HISS predicts that V_O + 2 H near the a-HfO2/a-In2O3 interface (1.0 Å deep in a-HfO2, measured from interface 1) (remark: one site in one model; a lower structure may be missing; the passivant doesn't stay bonded at the defect; not checked against measurements) has a passivation reaction energy (negative if exothermic) exchanging atoms with H2 molecules (Fermi level at mid-gap of amorphous In2O3) of -4.06 eV.
HISS predicts that an O vacancy with added 2 H near the interface of orthorhombic Hf0.5Zr0.5O2(100) on amorphous SiO2 (0.3 Å into the orthorhombic Hf0.5Zr0.5O2 from interface 1) (remark: one site in one model; the passivant doesn't stay bonded at the defect; not checked against measurements) has a passivation reaction energy (negative if exothermic) exchanging atoms with H2 molecules (Fermi level at mid-gap of orthorhombic Hf0.5Zr0.5O2) of -0.86 eV.
HSE06 gives a Ga dangling bond (backed by three N) with added H near the interface of SiO2 on the polar faces of Al0.25Ga0.75N (0.5 Å into the Al0.25Ga0.75N from interface 1, the metal face, (0001), of Al0.25Ga0.75N against SiO2) (remark: one site in one model; a lower structure may be missing; the passivant doesn't stay bonded at the defect; the defect moves or rebonds away from this site; not checked against measurements) a passivation reaction energy (negative if exothermic) exchanging atoms with H2 molecules (Fermi level at mid-gap of Al0.25Ga0.75N) of -0.02 eV.
HISS predicts that a Si dangling bond (backed by two C and one N) with added H near the interface of nitrided SiO2 on 4H-SiC(11-20) (0.7 Å into the 4H-SiC from interface 1) (remark: one site in one model; a lower structure may be missing; the same calculation in HSE06 missed its lab check) has a passivation reaction energy (negative if exothermic) exchanging atoms with H2 molecules (Fermi level at mid-gap of 4H-SiC) of -1.76 eV.
HSE06 predicts that V_O + 2 H near the a-Al2O3/a-InGa3Zn2O8 interface (5.2 Å deep in a-Al2O3, measured from interface 1) (remark: one site in one model; a lower structure may be missing; the passivant doesn't stay bonded at the defect; not checked against measurements) has a passivation reaction energy (negative if exothermic) exchanging atoms with H2 molecules (Fermi level at mid-gap of amorphous InGa3Zn2O8) of -3.20 eV.
HSE06 gives O vacancy with added H near the amorphous HfO2/amorphous InGa3Zn2O8 interface (2.0 Å deep in a-HfO2, measured from interface 1) (remark: one site in one model; includes a wider rearrangement of the stack; a lower structure may be missing; the passivant doesn't stay bonded at the defect; not checked against measurements) a passivation reaction energy (negative if exothermic) exchanging atoms with H2 molecules (Fermi level at mid-gap of amorphous InGa3Zn2O8) of -2.67 eV.
HISS predicts that V_O + 2 H near the a-Al2O3/a-SiO2 interface (0.6 Å deep in a-Al2O3, measured from interface 1) (remark: one site in one model; a lower structure may be missing; includes a wider rearrangement of the stack; not checked against measurements) has a passivation reaction energy (negative if exothermic) exchanging atoms with H2 molecules (Fermi level at mid-gap of amorphous Al2O3) of -1.42 eV.
HSE06 predicts that Al on Ga's site with added H near the interface of amorphous Al2O3 on amorphous InGaZnO4 (0.4 Å into the amorphous InGaZnO4 from interface 1) (remark: one site in one model; not checked against measurements) has a passivation reaction energy (negative if exothermic) exchanging atoms with H2 molecules (Fermi level at mid-gap of amorphous InGaZnO4) of -2.41 eV.
r²SCAN predicts that a Si vacancy with added H near the interface of HfO2/SiO2 on Si0.75Ge0.25(001) strained to Si (interface 1 (upper (001) face of Si0.75Ge0.25 under SiO2), 3.1 Å into Si0.75Ge0.25) (remark: one site in one model; the defect moves or rebonds away from this site; an unsure charge correction; not checked against measurements) has a passivation reaction energy (negative if exothermic) exchanging atoms with H2 molecules (Fermi level at mid-gap of Si0.75Ge0.25) of 3.23 eV.
HSE06 gives substitutional Al on an In site with added H near the amorphous Al2O3/amorphous In3GaZn2O8 interface (6.6 Å deep in a-In3GaZn2O8, measured from interface 1) (remark: one site in one model; not checked against measurements) a passivation reaction energy (negative if exothermic) exchanging atoms with H2 molecules (Fermi level at mid-gap of amorphous In3GaZn2O8) of -2.15 eV.
HISS predicts that an O vacancy with 2 added H atoms near the amorphous Al2O3/bixbyite In2O3(001) interface (in bixbyite In2O3, 7.3 Å from interface 1) (remark: one site in one model; the passivant doesn't stay bonded at the defect; an unsure charge correction; not checked against measurements) has a passivation reaction energy (negative if exothermic) exchanging atoms with H2 molecules (Fermi level at mid-gap of bixbyite In2O3) of -2.66 eV.
r²SCAN predicts that substitutional Al on an Ga site with added H near the amorphous HfO2/amorphous InGaZnO4 interface (6.4 Å deep in a-InGaZnO4, measured from interface 1) (remark: one site in one model; not checked against measurements) has a passivation reaction energy (negative if exothermic) exchanging atoms with H2 molecules (Fermi level at mid-gap of amorphous InGaZnO4) of -1.45 eV.
r²SCAN gives Mg substituting for Ga together with added H near the amorphous SiO2/amorphous InGaZnO4 interface (structural model 2) (3.9 Å deep in a-InGaZnO4, measured from interface 1) (remark: one site in one model; not checked against measurements) a passivation reaction energy (negative if exothermic) exchanging atoms with H2 molecules (Fermi level at mid-gap of amorphous InGaZnO4) of -1.95 eV.
r²SCAN predicts that V_In + 2 H near the a-HfO2/a-In3GaZn2O8 interface (3.2 Å deep in a-In3GaZn2O8, measured from interface 1) (remark: one site in one model; not checked against measurements) has a passivation reaction energy (negative if exothermic) exchanging atoms with H2 molecules (Fermi level at mid-gap of amorphous In3GaZn2O8) of -4.38 eV.
r²SCAN predicts that substitutional Sn on an Zn site with added H near the amorphous Al2O3/amorphous InGaZn4O7 interface (6.8 Å deep in a-InGaZn4O7, measured from interface 1) (remark: one site in one model; not checked against measurements) has a passivation reaction energy (negative if exothermic) exchanging atoms with H2 molecules (Fermi level at mid-gap of amorphous InGaZn4O7) of -0.83 eV.
HSE06 predicts that a Si dangling bond (backed by two O and one Si) with added H near the interface of SiO2 on Si(111) (1.4 Å deep in a-SiO2, measured from interface 1) (remark: one site in one model; a lower structure may be missing; this method missed its lab check) has a passivation reaction energy (negative if exothermic) exchanging atoms with H2 molecules (Fermi level at mid-gap of Si) of -1.47 eV.